Simulation summary

## TiFeSi (P-62m)
PBE results
largest atomic moment: 1.15 μB
magnetisation: 0.11 T
size of the spin polarisation at Fermi level: 51 %
lead of parallel spins over the best other order: -16 meV per magnetic atom